CuF5Rb2 (No. 123) / DFT (PBEsol) (remark: not the ground state) / net magnetization: 0.12 μ_B/atom